When SbTe2 (P-3m1) is calculated with r2SCAN+D4, the magnetic moment is 0.00 μ_B/atom.

When MnZr2O6 (C2/m) is calculated with r2SCAN+U, the magnetic moment is 0.33 μ_B/atom.

We ran DFT-r2SCAN on Zn3Ta3N (Fd-3m) and found that its magnetic moment is 0.00 μ_B/atom.

When Bi2NiHf6 (P-62m) is calculated with DFT-r2SCAN, the magnetic moment is 0.00 μ_B/atom.

We ran r2SCAN+rVV10 on BaAuSn (Imm2) and found that its magnetic moment is 0.00 μ_B/atom.

When CuLa2CsSe4 (Cmcm) is calculated with DFT-HSE06, the magnetic moment is 0.00 μ_B/atom.

When Fe5O7 (Cm) is calculated with r2SCAN+U, the magnetic moment is 0.33 μ_B/atom.

We ran DFT-r2SCAN on ZnTi4N2 (Cmcm) and found that its magnetic moment is 0.00 μ_B/atom.

When InSb2Se (C2/m) is calculated with r2SCAN+rVV10, the magnetic moment is 0.00 μ_B/atom.

When double perovskite NbErSr2O6 is calculated with DFT-r2SCAN (remark: 4f moments left out), the magnetic moment is 0.00 μ_B/atom.

When zirconium monosulfide (P4/nmm) is calculated with DFT-r2SCAN, the magnetic moment is 0.00 μ_B/atom.

When ErFe2Al (P63/mmc) is calculated with DFT-r2SCAN (remark: 4f moments left out), the magnetic moment is 0.00 μ_B/atom.

We ran DFT-r2SCAN on SrGe6N8 (Imm2) and found that its magnetic moment is 0.00 μ_B/atom.

When BiGaLaSb (C222_1) is calculated with r2SCAN+rVV10, the magnetic moment is 0.00 μ_B/atom.

We ran r2SCAN+U on VSr2Cl6 (P2_1/c) (remark: the magnetic order is undecided) and found that its magnetic moment is 0.33 μ_B/atom.

We ran DFT-r2SCAN on Gd3As2Te (C2/m) and found that its magnetic moment is 0.00 μ_B/atom.

When Pb7SeCl12 (R-3) is calculated with r2SCAN+rVV10, the magnetic moment is 0.00 μ_B/atom.

We ran DFT-r2SCAN on SnGa2Ta5 (Fmmm) and found that its magnetic moment is 0.00 μ_B/atom.

When V4O9 (Pnma) is calculated with DFT-r2SCAN, the magnetic moment is 0.15 μ_B/atom.

When CaO2 (I4/mmm) is calculated with r2SCAN+rVV10, the magnetic moment is 0.00 μ_B/atom.

When TiCa6O8 (Fm-3m) is calculated with r2SCANh, the magnetic moment is 0.00 μ_B/atom.

When tetragonal hafnium dioxide is calculated with DFT-r2SCAN, the magnetic moment is 0.00 μ_B/atom.

When SbO5P (P2_12_12_1) is calculated with DFT-r2SCAN, the magnetic moment is 0.00 μ_B/atom.

We ran r2SCAN+U on CsCoO2 (Cmce) and found that its magnetic moment is 0.00 μ_B/atom.

When La2Zr3Si4 (P21/c) is calculated with DFT-r2SCAN (remark: the magnetic order is undecided), the magnetic moment is 0.06 μ_B/atom.

When AgCsO (I4/mmm) is calculated with DFT-r2SCAN, the magnetic moment is 0.00 μ_B/atom.

When Mg2BiAg3O6 (R-3c) is calculated with DFT-r2SCAN, the magnetic moment is 0.00 μ_B/atom.

When CaGa (Cmcm) is calculated with optB86b-vdW, the magnetic moment is 0.00 μ_B/atom.

When Zr4YO9 (P1) is calculated with DFT-r2SCAN (remark: the magnetic order is undecided), the magnetic moment is 0.07 μ_B/atom.

When Al3Os2 (I4/mmm) is calculated with r2SCAN+rVV10, the magnetic moment is 0.00 μ_B/atom.

We ran DFT-r2SCAN on Rh7Ca3B2 (R-3m) and found that its magnetic moment is 0.00 μ_B/atom.

We ran rev-vdW-DF2 on Zr3LiTe6 (P-31m) and found that its magnetic moment is 0.00 μ_B/atom.